Computed values

* polar Pca2₁ phase of HfO2 with 12.5 cat.% La and compensating vacancies on 3.12% of O sites, the La filling adjacent cation planes perpendicular to b in turn, stress-free, Hf28La4O62 cell, uniform polarization reversal with the polar and spacer layers swapping roles: HSE06 on r2SCAN+rVV10 geometries (remark: not checked against measurements; the band's highest image may be no saddle; may be too low, as this method's own top may lie elsewhere) transition-state energy for polarization switching, relative to the initial polar state 33.3 meV per formula unit
* amorphous In-Ga oxide (In:Ga = 1:5), Ga atom (with a share of the trapped electrons; neighbours O at 1.91, 1.91 and 1.94 Å; nearest metal Ga at 2.49 Å; 2.48 Å from the defect) at an O vacancy holding one H (charge -1; as H on metal; the missing O was bonded to 3 Ga; nearest metals Ga at 1.6 Å, Ga at 1.8 Å, Ga at 2.5 Å, Ga at 3.4 Å and Ga at 3.6 Å): HSE06 ΔSCF on r2SCAN geometries (remark: not checked against measurements; a learned potential made the glass; metals trap two of the electrons, and in HSE06 such forms are almost never as stable as charge +1; without the cell's charged background, about 0.2 eV higher per unit of positive charge) Ga 2p core-level binding energy shift relative to the Ga average in the defect-free film -0.65 eV
* bare AlN(10-10) slab, etch step SF4(g) → 2 F (each on 1 Al) + SF2 (on 1 N), with the surface's Al-N formed, and Al-N parted (SF4 breaking its S-F bond), 0.93 nm² cell: HSE06-D3(BJ)//r2SCAN+rVV10 (remark: crowded by its periodic images) computed thin-slab energy gap before the reaction step, taking surface states into account 3.89 eV, slab HOMO energy vs. vacuum before the reaction step -6.34 eV, energy of the lowest unoccupied state of the initial slab, referenced to vacuum -2.45 eV, computed HOMO–LUMO gap of the thin slab with the reaction products adsorbed, including surface states 3.98 eV
* the gas-phase dissociation InCl3(NHMe2) → InCl3 + HNMe2: CCSD(T)//ωB97X-D3(BJ) (remark: not checked against measurements) dissociation energy at 0 K 1.56 eV
* clean (0001) surface of ruthenium, band of the antisymmetric deformation of CH3 bonded to Si (mixed with the antisymmetric deformation of CH3 bonded to Ru and Si; 2 modes per cell) at the reacting site before the step SiMe3* → SiMe2* + Me* (earlier: SiMe3(NMe2) dissociates at its bond to NMe2), 1.0 nm² cell: rev-vdW-DF2 (remark: such values missed their lab check in r2SCAN+rVV10) intensity-weighted band center in the harmonic approximation 1398 cm-1
* penetration of atomic nitrogen into the silicon-terminated (011) surface of IrSi, axes b < a < c, the most weakly bound atom of an adsorbed layer of 5.1 N atoms/nm² (4 per cell), with the others left on the surface, from its most stable site on the surface to that up to 2.15 Å deep: rev-vdW-DF2 (remark: not checked against measurements; the layer reconstructs the surface, and other reconstructions may be lower; metastable, as a structure with two adatoms bonded lies lower; a whole plane shifted sideways, so it may depend on the slab's size; the saddle leads to a state with another adatom moved) zero-point-exclusive overall barrier height 2.37 eV, zero-point energy correction to the barrier -0.01 eV, frequency prefactor evaluated at 300 °C 6.9e+12 s⁻¹
* Si3H8(ads) → SiH3SiHSiH3(ads) + H(ads) on Si-terminated NiSi2(111), CH2CHCH2-precovered at 5.2 nm⁻², 1.15 nm² cell: harmonic transition-state theory on optB88-vdW//rev-vdW-DF2 (remark: the same calculation in rev-vdW-DF2 missed its lab check on clean surfaces' barriers; the surface itself rearranges; the layer has a lower arrangement that the search missed; the layer rearranges into a lower form than its reference; the search may have missed a lower arrangement of the layer; the barrier may be too low, as DFT didn't follow the whole path) decadic logarithm of the forward rate coefficient in s⁻¹ at 200 °C -4.6, decadic logarithm of the forward rate coefficient in s⁻¹ at 300 °C -1.9, decadic logarithm of the forward rate coefficient in s⁻¹ at 400 °C 0.1, log10 of the reverse rate coefficient in s⁻¹ per surface site at 300 °C, for unit coverages of the reacting species 4.6
* intermediate in the aqueous cleavage of the Si-H bond of Si(OSiH3)2(SiH3)-H (a cluster model of silicon's native oxide) by F⁻ with NH4⁺, 3 further explicit waters, etchant at 1 mol/L, its parts already together, associative path; at this point: adduct: B3LYP-D4/C-PCM Si-H bond distance (bond to the leaving group) 1.482 angstrom, length of the new Si-F bond 1.865 angstrom, angle between the newly formed bond and the leaving-group bond 86 degrees
* bare Ir(111), band of the bend of IrH bonded to 9 Ir (the higher in wavenumber of 2 such; one mode per cell) at the reacting site before the step Et* + H* → C2H6 (earlier: C2H6 dissociates at a bond to H), 1.0 nm² cell: rev-vdW-DF2 (remark: such values missed their lab check in r2SCAN+rVV10) harmonic normal-mode frequency 451 cm-1
* prereaction complex for gas-phase formation of W(OH)4F2 and HF from W(OH)3F3 and H2O by protonolysis, singlet: r2SCAN-D4//ωB97X-D3(BJ) (remark: not checked against measurements) relative enthalpy at 298 K (vs. separated reactants) -43.0 kJ/mol
* α-cristobalite SiO2(101) surface with 4.9 single silanol groups per nm², band of the rock of CH2 bonded to C and O (mixed with the O-C stretch of CH2 bonded to C and O; the 2nd highest in wavenumber of 3 such; one mode per cell) at the reacting site after the step O-HfCl3* + glycol → O-HfCl2(OCH2CH2OH)* + HCl (earlier: HfCl4 binds at O-H and loses Cl as HCl), 1.6 nm² cell: r2SCAN+rVV10 (remark: such values missed their lab check in r2SCAN+rVV10; the product may have lower forms) harmonic normal-mode frequency 875 cm-1, harmonic band position after H → D exchange 734 cm-1
* Si on Hf's site near the interface of monoclinic HfO2(001) on amorphous SiO2, 0.4 Å into the monoclinic HfO2 from interface 2, at a site bonded to 7 O: r2SCAN (remark: one site in one model; includes a wider rearrangement of the stack; the same calculation in HSE06 missed its lab check) effective correlation energy U (negative for negative-U behavior), charge state 0 4.32 eV